cubic Sr$_{2}$NiMoS$_{6}$ (strontium nickel molybdenum sulfide) [Fm$\bar{3}$m, cubic] | RPBE (remark: doubtful: it includes the strain energy of another functional's geometry) | enthalpy of formation: -0.85 eV per atom
AlB3N4 [Imm2] | r²SCAN+D3(BJ) | enthalpy of formation: -0.95 eV per atom
tetragonal Fe-Co-Pd-Ni compound FeCo$_{2}$PdNi$_{4}$ [P$\bar{4}$m2, tetragonal] | RPBE | enthalpy of formation: -0.01 eV per atom
Sc6CoTe2 [P-62m] | SevenNet-l3i5 (machine-learned potential) | enthalpy of formation: -0.68 eV per atom
AuAgSc2 [Fm-3m] | r²SCAN (remark: doubtful: it includes the strain energy of another functional's geometry) | enthalpy of formation: -0.61 eV per atom
ZrPN3 [#38] | GGA-PBEsol | enthalpy of formation: -0.94 eV per atom
monoclinic Fe-Pt compound Fe$_{3}$Pt$_{5}$ [Pm, monoclinic] | MACE-MPA-0 (machine-learned potential) | enthalpy of formation: -0.13 eV per atom
Cs2LiSbBr6 [Amm2] | PET-MAD-S 1.6 (machine-learned potential) | enthalpy of formation: -1.56 eV per atom
Fe2Au3 [I4/mmm] | MACE-MPA-0 (machine-learned potential) | enthalpy of formation: 0.14 eV per atom
hexagonal Sc$_{2}$BiAlO$_{6}$ (scandium bismuth aluminum oxide) [P$\bar{6}$m2, hexagonal] | GGA-PBEsol | enthalpy of formation: -2.59 eV per atom
NbW2MoS8 [Pmm2] | PBE+D3(BJ) | enthalpy of formation: -1.01 eV per atom
Gd2PdGa8Al4 [P4/nbm] | PBE+U | enthalpy of formation: -0.37 eV per atom